| compound | case | theory | remark | Fermi contact term for ⁶⁹Ga [MHz] | ⁶⁹Ga anisotropic hyperfine parameter b (A∥ = a + 2b) [MHz] |
|---|---|---|---|---|---|
| GaN | beryllium-arsenic pair ($\mathrm{Be_{Ga}}$–$\mathrm{As_{N}}$), charge 0, spin 1/2, about Cs symmetry, nucleus: Ga with 4 N at 1.97 to 1.98 Å, 3.14 Å from the atom with the most spin | PBEsol on HSE06 geometries | the isotropic part lacks core polarization | -11.0 | 1.32 |